{"formula": "HfCl2", "sg": "Pnma, orthorhombic", "xc": "r²SCAN+rVV10", "net spin moment [Bohr magnetons per atom]": 0.00}